Simulation summary

Within DFT (PBEsol), MnFe2Co3 (#12) is found to have a spin polarisation near the Fermi level of -16.90 % and a largest spin moment on one atom of 2.471 μB.
Within DFT (PBEsol), CeCoSi (P4/nmm) is found to have a spin polarisation near the Fermi level of 76.30 % and a largest spin moment on one atom of 0.611 μB.
Within DFT (PBEsol), CaMg6Pr (#187) is found to have a spin polarisation near the Fermi level of 61.19 % and a largest spin moment on one atom of 2.154 μB.
SmAgAuGa2 (P4/nmm) was studied in DFT (PBEsol), where its spin polarisation near the Fermi level equals 84.63 % and its largest spin moment on one atom equals 5.454 μB.
Within DFT (PBEsol), Ba2CoB2O6 (#166) is found to have a spin polarisation near the Fermi level of -99.84 % and a largest spin moment on one atom of 2.574 μB.
FeIr8 (#139) ((001) biaxial strain, ε = +2%) was studied in DFT (r2SCAN), where its spin polarisation near the Fermi level equals 16.50 %, its largest spin moment on one atom equals 3.165 μB and its mean in-plane stress, positive in tension equals 10.64 GPa.
Within SCAN+rVV10, MnTe2 (manganese ditelluride) (#227) (remark: doubtful: differences from other cells or methods may come from unequal k-meshes, smearings or other settings) is found to have a spin polarisation near the Fermi level of 66.49 %.
Hf2VS6 (R-3) (at 3 GPa) was studied in rev-vdW-DF2, where its spin polarisation near the Fermi level equals 91.75 % and its largest spin moment on one atom equals 1.009 μB.